Simulation summary

near-interface Si dangling bond (back bonds: 2 Si, 1 O) in a HfO2/SiO2/Si(001) stack, 0.6 Å into the Si from interface 1, the upper (001) face of Si against SiO2, total charge 0, reaction: Si• + H2S → Si-SH + H | HISS (remark: one path at one site in one model; the released atom ends up bonded, not free; not checked against measurements) | energy of the reaction-path starting point relative to the neutral dangling bond and H2S at infinite separation: 0.91 eV | final-state energy, E_FS, with the bare neutral dangling bond and H2S in the gas phase as the energy zero: -0.14 eV